{"compound": "CdHg3S4", "space_group": "P-43m", "system": "biaxial ε∥ = -1.5%, (110) plane", "method": "r²SCAN", "volumetric mass density [g cm⁻³]": 6.824, "average nearest-neighbor distance [angstrom]": 2.544, "d_min(Hg–first shell) [angstrom]": 2.551, "longest Hg bond length in the first coordination shell [angstrom]": 2.568, "perpendicular strain ε⊥ along the (110) normal [%]": 1.645}
{"compound": "ZrFeCo4", "space_group": "F-43m", "system": "-3.6% biaxial strain in the (001) plane", "method": "PBEsol", "volumetric mass density [g cm⁻³]": 8.977, "average nearest-neighbor distance [angstrom]": 2.376, "d_min(Co–first shell) [angstrom]": 2.228, "longest Co bond length in the first coordination shell [angstrom]": 2.360, "perpendicular strain ε⊥ along the (001) normal [%]": 4.101}
{"compound": "MgAg2ZrSe4", "space_group": "I-4", "method": "HSE06", "volumetric mass density [g cm⁻³]": 4.846, "average nearest-neighbor distance [angstrom]": 2.581, "a [angstrom]": 6.096, "lattice parameter c [angstrom]": 11.94, "avg. NN distance at the Zr site (4 neighbors) [angstrom]": 2.540}
{"compound": "CaNi2As2", "space_group": "P4/nmm", "method": "r²SCAN", "volumetric mass density [g cm⁻³]": 6.290, "average nearest-neighbor distance [angstrom]": 2.523, "a [angstrom]": 4.131, "lattice parameter c [angstrom]": 9.507, "average distance from the Ni site to the atoms in its nearest-neighbour shell [angstrom]": 2.385}